Calculated properties

At the rev-vdW-DF2//r²SCAN+rVV10 level, a neutral As atom on C's site in clean diamond(001)-2×1 (1.01 nm² surface cell) (remark: r2SCAN+rVV10 missed its lab check; a carrier lies partly on the slab's underside; includes a rearrangement of the surface; its electronic state is in doubt; the reference's carrier lies at the surface, so it depends on that one's depth) shows a segregation energy from the ninth atomic layer to the top atomic layer (negative if favourable) of -8.62 eV and a segregation energy from the ninth atomic layer to the third atomic layer (under a dimer row) (negative if favourable) of -1.26 eV.
At the HSE06-D3(BJ)//r²SCAN+rVV10 level, a neutral In atom on Ge's site in clean Ge(001)-2×1, strained by −3.0% in its plane (1.20 nm² cell) (remark: r2SCAN+rVV10 missed its lab check) shows a segregation energy from the ninth atomic layer to the top atomic layer (negative if favourable) of -1.13 eV, a segregation energy from the ninth atomic layer to the second atomic layer (negative if favourable) of -0.38 eV, a segregation energy from the ninth atomic layer to the third atomic layer (between the dimer rows) (negative if favourable) of -0.40 eV, a segregation energy from the ninth atomic layer to the fourth atomic layer (between the dimer rows) (negative if favourable) of -0.23 eV, a segregation energy from the ninth atomic layer to the fourth atomic layer (under a dimer row) (negative if favourable) of -0.04 eV and a segregation energy from the ninth atomic layer to the sixth atomic layer (negative if favourable) of -0.06 eV.